Calculated properties

formula & symmetry & system & functional & result \\
\hline
NbSeS & P3m1 & 3 + 3 superlattice & r2SCAN+D3(BJ) & density of states within about 0.4 eV of the Fermi level 0.703 states/eV per atom; shear modulus (Hill average) 28.37 GPa; Young's modulus (Hill average) 71.58 GPa; Poisson's ratio (Hill average) 0.262 \\
Fe2CuCo2NiCdGa & #25 & m/n superlattice, m = 1, n = 1 & rev-vdW-DF2 & density of states within about 0.4 eV of the Fermi level 0.754 states/eV per atom; spin polarisation near the Fermi level -49.11 %; largest spin moment on one atom 2.752 μB \\